First-principles data

Crystal & Space group & Case & Functional & Calculated smallest direct gap [eV] \\
\hline
RbAgF₂ & No. 166 & (101̄0) surface plane, 11.8 Å film & HSE06 & 2.294 \\
Cd₂Hg₂SSe₃ & No. 156 & (112̄0) surface plane, 10.7 Å film & HSE06 & 1.740 \\